Si<sub>3</sub>Ti<sub>5</sub> [P6<sub>3</sub>/mcm, hexagonal], vacancy-mediated migration of In, Ti-site species + V_Ti pair, chemical-potential range cut off by elemental precipitation or spontaneous vacancies, stability against other compounds not imposed | RPBE on r²SCAN geometries (remark: the same calculation in r2SCAN missed its lab check; an upper bound; diffusion in real samples may be far faster) | E<sub>a</sub> for diffusion, equilibrium c<sub>v</sub>, Ti-rich 4.89 eV | E<sub>a</sub> for diffusion, equilibrium c<sub>v</sub>, Si-rich 3.69 eV